Simulation summary

Calculations on the reaction Ru(cymene)(tmm)* → Ru(cyclo[C(CH(CH3)2)CHCHC(CH2)CHCH])(tmm)* + H* on Ru(0001) precovered with 10.1 H per nm² (1.59 nm² cell, cymene: p-cymene, tmm: trimethylenemethane) with optB88-vdW//rev-vdW-DF2 (remark: the same calculation in rev-vdW-DF2 missed its lab check on clean surfaces' barriers; the search may have missed a lower arrangement of the layer; any barrier to entering the layer is left out) yield an energy of the transition state relative to the gas-phase reactant of -0.98 eV.

With r²SCAN+rVV10//rev-vdW-DF2, we obtain for CH$_{3}$OH* → CH$_{2}$OH* + H* on ethylbenzene-precovered Mo(110) (1.7 molecules/nm²) (1.75 nm² cell, PhEt: ethylbenzene) (remark: the same calculation in rev-vdW-DF2 missed its lab check on clean surfaces' barriers; the search may have missed a lower arrangement of the layer; any barrier to entering the layer is left out) an energy of the transition state relative to the gas-phase reactant of -0.08 eV.